| Formula | Symmetry | Case | Theory | Remark | Result |
|---|---|---|---|---|---|
| wurtzite magnesium sulfide | - | bands: hse06, direction: fastest, kelvin: 600, field: 100, length: 50 | ensemble Monte Carlo (on r2SCAN's valleys corrected by HSE06) | - | peak electron drift velocity at 600 K 1.23 10⁷ cm/s; E-field to attain 90% of max. electron velocity (600 K) 160 kV/cm; electric field at peak electron drift velocity at 600 K 220 kV/cm; electron drift velocity reduction from E<sub>peak</sub> to 2E_peak (T = 600 K) 29 %; electron drift velocity at 100 kV/cm and 600 K 0.73 10⁷ cm/s; average carrier energy for electrons at 600 K under a 100 kV/cm applied field 0.106 eV |
| CdSiP2 | Pna21 | bands: hse06, direction: fastest, kelvin: 600, field: 100, length: 50 | ensemble Monte Carlo (on r2SCAN's valleys corrected by HSE06) | with couplings borrowed from higher states | peak electron drift velocity at 600 K 0.41 10⁷ cm/s; E-field to attain 90% of max. electron velocity (600 K) 140 kV/cm; electron drift velocity reduction from E<sub>peak</sub> to 2E_peak (T = 600 K) 2 %; electron drift velocity at 100 kV/cm and 600 K 0.33 10⁷ cm/s; average carrier energy for electrons at 600 K under a 100 kV/cm applied field 0.140 eV; 600 K electron v<sub>avg</sub> from x = 0 to 50 nm under an applied field of 100 kV/cm 0.32 10⁷ cm/s |
| Zn3(PO4)2 | P-1 | bands: hse06, direction: fastest, kelvin: 600, field: 100, length: 50 | ensemble Monte Carlo (on r2SCAN's valleys corrected by HSE06) | - | peak electron drift velocity at 600 K 1.60 10⁷ cm/s; E-field to attain 90% of max. electron velocity (600 K) 810 kV/cm; electric field at peak electron drift velocity at 600 K 1100 kV/cm; electron drift velocity reduction from E<sub>peak</sub> to 2E_peak (T = 600 K) 28 %; electron drift velocity at 100 kV/cm and 600 K 0.19 10⁷ cm/s; average carrier energy for electrons at 600 K under a 100 kV/cm applied field 0.083 eV |
| Li<sub>4</sub>TeO<sub>5</sub> | I4/m, tetragonal | bands: hse06, direction: fastest, kelvin: 600, field: 100, length: 50 | ensemble Monte Carlo (on r2SCAN's valleys corrected by HSE06) | - | peak electron drift velocity at 600 K 1.13 10⁷ cm/s; E-field to attain 90% of max. electron velocity (600 K) 1400 kV/cm; electron drift velocity reduction from E<sub>peak</sub> to 2E_peak (T = 600 K) 13 %; electron drift velocity at 100 kV/cm and 600 K 0.12 10⁷ cm/s; average carrier energy for electrons at 600 K under a 100 kV/cm applied field 0.084 eV; 600 K electron v<sub>avg</sub> from x = 0 to 50 nm under an applied field of 100 kV/cm 0.12 10⁷ cm/s |
| Mg3N2 | P63/mmc | bands: hse06, direction: fastest, kelvin: 600, field: 100, length: 50 | ensemble Monte Carlo (on r2SCAN's valleys corrected by HSE06) | - | peak electron drift velocity at 600 K 2.30 10⁷ cm/s; E-field to attain 90% of max. electron velocity (600 K) 190 kV/cm; electric field at peak electron drift velocity at 600 K 250 kV/cm; electron drift velocity reduction from E<sub>peak</sub> to 2E_peak (T = 600 K) 28 %; electron drift velocity at 100 kV/cm and 600 K 1.24 10⁷ cm/s; average carrier energy for electrons at 600 K under a 100 kV/cm applied field 0.113 eV |